Computed values

Calculations on MgGa$_{2}$SnN$_{4}$ (I-42m) with DFT-LDA yield a calculated direct gap E$_{g}$,dir of 1.285 eV.
With PET-MAD-S 1.6+D3(BJ) (machine-learned potential), we obtain for Ga$_{6}$N$_{5}$P (P31m) a polycrystalline shear modulus in the Voigt-Reuss-Hill approximation of 92.50 GPa, a Young's modulus (Voigt–Reuss–Hill average) of 234.3 GPa, a c$_{11}$ of 302.5 GPa, a c$_{12}$ of 110.9 GPa, a c$_{13}$ of 86.47 GPa and a c$_{33}$ of 331.4 GPa.
With DFT (PBEsol), we obtain for 4H-SiC ([0001]–[1-100] shear strain: +4.5%) a minimum optical phonon frequency ω$_{min}$ at the Γ point (imaginary modes negative) of 186.5 1/cm.
With evGW0@r2SCAN, we obtain for B$_{2}$NP (P-4m2) (-1.5% equibiaxial strain in (110)) a calculated direct gap E$_{g}$,dir of 2.284 eV.
Calculations on spinel Mg$_{2}$GeO$_{4}$ with DFT (PBEsol) yield a Γ-point frequency of the computational cell's topmost phonon branch of 745.3 1/cm.
With r2SCAN meta-GGA, we obtain for MgTiRhIn (F-43m) (remark: without LO-TO splitting) a maximum zone-center phonon frequency (no LO-TO splitting) of 313 1/cm.
Calculations on Mo$_{3}$Cr (Immm) with DFT (PBEsol) yield a minimum optical phonon frequency ω$_{min}$ at the Γ point (imaginary modes negative) of 143.7 1/cm.
Calculations on Na2ZnGeS3Te (Cm) (on the lattice of Ag2ZnGeS3Te) with WC yield a calculated direct gap E$_{g}$,dir of 1.017 eV.
With r2SCAN meta-GGA, we obtain for MgZnSn (F-43m) a density of 5.340 g/cc, a mean nearest-neighbour (NN) spacing of 2.761 Å, an a-axis length of 6.376 Å and an avg. NN distance at the Zn site (8 neighbors) of 2.761 Å.
With OFR2, we obtain for CuCd$_{2}$GaSe$_{4}$ (I-4) a formation energy per atom of -0.6 eV/atom.
Calculations on PbSi$_{5}$C$_{2}$ (Amm2) with r2SCAN meta-GGA yield a V/N of 17 Å³/atom.
Calculations on Ti$_{3}$Ir$_{2}$Pt (P4/mmm) (-2.4% equibiaxial strain in (001)) with PET-OMAD-S (machine-learned potential) yield a V/N of 14 Å³/atom.
Calculations on AgNCO (Cmcm) (-0.8% equibiaxial strain in (010)) with DFT-LDA (remark: doubtful: it relaxed to a cell whose proportions differ from the given one's by over 8%) yield a ΔE vs. the undeformed cell of 0.452 meV/atom and a ⟨σ$_{∥}$⟩ (tension positive) of -0.379 GPa.
With DFT (PBEsol), we obtain for Mg$_{2}$AlGa$_{3}$O$_{8}$ (R-3m) (remark: without LO-TO splitting) a maximum zone-center phonon frequency (no LO-TO splitting) of 692 1/cm.
Calculations on Ba$_{3}$SrCa$_{2}$S$_{6}$ (Cm) with r2SCAN meta-GGA yield a mean separation ⟨d⟩ between barium and its 6 closest neighbors of 3.150 Å and a mean separation ⟨d⟩ between strontium and its 6 closest neighbors of 3.056 Å.
With r2SCAN-L, we obtain for MgCd$_{2}$Ir$_{2}$Ag (I4mm) a V/N of 17 Å³/atom.
Calculations on CsLiZrF$_{6}$ (P312) with SevenNet-0 (machine-learned potential) yield a minimum optical phonon frequency ω$_{min}$ at the Γ point (imaginary modes negative) of 48.71 1/cm.
Calculations on beta-NaS (P6$_{3}$/mmc) (+3% biaxial (0001) strain at constant perpendicular cell length) with PET-OMat-S (machine-learned potential) yield a ΔE vs. the undeformed cell of 8.838 meV/atom and a ⟨σ$_{∥}$⟩ (tension positive) of 1.943 GPa.
Calculations on ReNi$_{5}$ (Cmmm) with DFT (PBEsol) yield a V/N of 11 Å³/atom.
With GW (G0W0 from PBEsol), we obtain for Zn2PbSeS3 (Cm) a calculated direct gap E$_{g}$,dir of 1.326 eV.
With rev-vdW-DF2, we obtain for Bi$_{4}$S$_{4}$Br$_{2}$ICl (Fmm2) a V/N of 32 Å³/atom.
Calculations on YPt$_{4}$Ag (F-43m) with MS-B86bl yield a formation energy per atom of -0.8 eV/atom.
Calculations on Rb3Ag3Sb2 (R-3m) with DFT (PBEsol) yield a direction-averaged hole mass m$_{h}$ (harmonic mean) of 0.648 m_0, a polycrystalline shear modulus in the Voigt-Reuss-Hill approximation of 9.02 GPa, a Young's modulus (Voigt–Reuss–Hill average) of 23.52 GPa, a c$_{11}$ of 33.56 GPa, a c$_{12}$ of 11.96 GPa and a c$_{13}$ of 12.95 GPa.
With r2SCAN meta-GGA, we obtain for TaMoAu$_{2}$ (Cmmm) a formation energy per atom of 0.1 eV/atom.